DFT results

Formula; System; Theory; Computed widest gap near the Fermi level [eV]; Computed gap between filled and empty levels [eV]
BiSb3Se4Te2; V_{Sb} (q = 0) defect (site 3 of 3) in a sheet, 20-atom cell; r2SCAN+D3(BJ); 0.710; 0.000